{"formula": "a-Al2O3 (7.2 OH/nm²)", "case": "reaction [C4H9O3P]H* + MoOCl4 → [C4H9O3P]MoOCl3* + HCl at a full inhibitor layer of butylphosphonic acid (bound by BuPO3H2 + OH* → PC4H10O3* + H2O; 5.4 per nm²), less one molecule per cell,, A = 1.11 nm², P = 10 Pa", "xc": "transition-state theory on rev-vdW-DF2//r2SCAN+rVV10", "remark": "not checked against measurements; a chelated product may be lower; one patch of a glass that a learned potential made; the reference layer relaxed to a lower form; the slab has a lower form; with estimated vibrations", "base-10 logarithm of the reverse rate coefficient in s⁻¹ at 400 °C": 6.9}
{"formula": "bare W(110) surface", "case": "reaction C6H18NSi2* + H2O → SiMe3(NHSiMe3) + OH* at a full inhibitor layer of hexamethyldisilazane (bound by SiMe3(NHSiMe3) → Si2C6H18N* + ½ H2; 2.0 per nm²), A = 1.48 nm², P = 10 Pa", "xc": "transition-state theory on r2SCAN+rVV10", "remark": "this method missed its lab check on layers' densities and losses; a higher saddle may lie on the way; some of the layer's molecules broke further as it was packed", "base-10 logarithm of the reverse rate coefficient in s⁻¹ at 250 °C": 2.1, "log10 of the reaction probability per surface collision at 250 °C": -4.9}
{"formula": "amorphous Si3N4 with 4.3 NH2 and 4.3 NH per 100 Å² of surface", "case": "reaction [C5H8O2]H* + RuO4 → [C5H8O2]ORuO2(OH)* at a full inhibitor layer of pivalic acid (bound by tBuCOOH + NH2* → C5H9O2* + NH3; 3.4 per nm²), A = 1.16 nm², P = 10 Pa", "xc": "transition-state theory on r2SCAN+rVV10", "remark": "not checked against measurements; an unconfirmed saddle; its edge-sharing tetrahedra may be unusually reactive; one patch of a glass that a learned potential made; the slab has a lower form; with estimated vibrations", "base-10 logarithm of the reverse rate coefficient in s⁻¹ at 250 °C": -5.8, "log10 of the reaction probability per surface collision at 250 °C": -12.1}
{"formula": "bare Ru(0001) surface", "case": "reaction HfCp(NMe2)3 → C11H22HfN3* + H* (by C-H scission; HfCp(NMe2)3 = (cyclopentadienyl)tris(dimethylamido)hafnium) at a full inhibitor layer of methanesulfonic acid (bound by MeSO3H → CH3SO3* + ½ H2; 5.7 per nm²), A = 1.57 nm², P = 10 Pa", "xc": "transition-state theory on r2SCAN+rVV10", "remark": "not checked against measurements; a higher saddle may lie on the way; a product has no bond to the surface, and might desorb; an inhibitor lifts off the surface, over an unknown barrier; includes a rearrangement of the surface; the inhibitors move aside, over an unknown barrier; with estimated vibrations", "base-10 logarithm of the reverse rate coefficient in s⁻¹ at 250 °C": 3.4}
{"formula": "O-covered TiN(111) (1 ML O in the sites the next N layer would occupy), 1/3 of the O carrying H", "case": "reaction O-H* + Hf(NMe2)4 → O-Hf(NMe2)3* + HNMe2 (Hf(NMe2)4 = tetrakis(dimethylamido)hafnium) at a full inhibitor layer of trimethoxy(propyl)silane (bound by Si(nPr)(OMe)3 + H* → SiC5H13O2* + CH4O; 1.8 per nm²), A = 1.62 nm², P = 10 Pa", "xc": "transition-state theory on rev-vdW-DF2//r2SCAN+rVV10", "remark": "not checked against measurements; a surface atom is drawn up, over an unknown barrier; an unconfirmed saddle; with estimated vibrations", "base-10 logarithm of the reverse rate coefficient in s⁻¹ at 250 °C": 9.0}
{"formula": "amorphous SiO2 with 4.1 OH per nm²", "case": "reaction O-H* + SiHCl3 → O-SiHCl2* + HCl, 1.45 nm² cell, gas at 10 Pa", "xc": "transition-state theory on r2SCAN+rVV10", "remark": "this method missed its lab check on sticking probabilities; one patch of a glass that a learned potential made; the reference surface relaxed to a lower form; the slab has a lower form", "base-10 logarithm of the reverse rate coefficient in s⁻¹ at 250 °C": 2.2, "log10 of the reaction probability per surface collision at 250 °C": -7.6}
{"formula": "a-HfO2 (6.7 OH/nm²)", "case": "reaction [C11H19O2]* + HfCl4 → Cl* + [C11H19O2]HfCl3* at a full inhibitor layer of 2,2,6,6-tetramethyl-3,5-heptanedione (enol) (bound by Hthd + OH* → C11H19O2* + H2O; 1.7 per nm²), A = 1.19 nm², P = 10 Pa", "xc": "transition-state theory on optB88-vdW//r2SCAN+rVV10", "remark": "not checked against measurements; an unconfirmed saddle; in the adsorbed product the ligand only bridges to the surface; one patch of a glass that a learned potential made; with estimated vibrations", "base-10 logarithm of the reverse rate coefficient in s⁻¹ at 250 °C": 4.7}
{"formula": "bare Co(0001) surface", "case": "reaction MoCl5 → MoCl4* + Cl* at a full inhibitor layer of aniline (bound by aniline → C6H6N* + ½ H2; 2.0 per nm²), less one molecule per cell,, A = 1.47 nm², P = 10 Pa", "xc": "transition-state theory on optB88-vdW//r2SCAN+rVV10", "remark": "not checked against measurements; an unconfirmed saddle; its electronic state is in doubt; with estimated vibrations", "base-10 logarithm of the reverse rate coefficient in s⁻¹ at 400 °C": 10.9, "log10 of the site-normalised forward rate (s⁻¹) at 400 °C, reverse step neglected": 4.1}
{"formula": "bare Cu(111) surface", "case": "reaction [C5H9O2]* + HfCl4 → Cl* + [C5H9O2]HfCl3* at a full inhibitor layer of pivalic acid (bound by tBuCOOH → C5H9O2* + ½ H2; 3.4 per nm²), A = 1.48 nm², P = 10 Pa", "xc": "transition-state theory on rev-vdW-DF2//r2SCAN+rVV10", "remark": "not checked against measurements; a chelated product may be lower; a product has no bond to the surface, and might desorb; from a constrained structure, not a true saddle; the top may be a constrained point on the way into the layer; with estimated vibrations", "base-10 logarithm of the reverse rate coefficient in s⁻¹ at 250 °C": 1.3}
{"formula": "bare Mo(110) surface", "case": "reaction Mo(CO)6 → Mo(CO)6* (between the inhibitors) at a full inhibitor layer of butylamine (bound by BuNH2 → C4H10N* + ½ H2; 5.9 per nm²), less one molecule per cell,, A = 1.54 nm², P = 10 Pa", "xc": "transition-state theory on rev-vdW-DF2//r2SCAN+rVV10", "remark": "not checked against measurements; from a constrained structure, not a true saddle; the top may be a constrained point on the way into the layer; with estimated vibrations", "base-10 logarithm of the reverse rate coefficient in s⁻¹ at 250 °C": -28.0, "log10 of the reaction probability per surface collision at 250 °C": -20.6}